First-principles data

Compound  Symmetry  Theory  Bulk modulus [GPa]
Ni3In  I4/mmm  GGA-PBEsol  179
ordered Mg0.5Cd0.5Zn2P2  C2/m  PET-OMat-S (machine-learned potential)  67
Sc2NbB6  P6/mmm  SevenNet-0 (machine-learned potential)  206
HfV5  P2/m  PET-OMAD-S (machine-learned potential)  146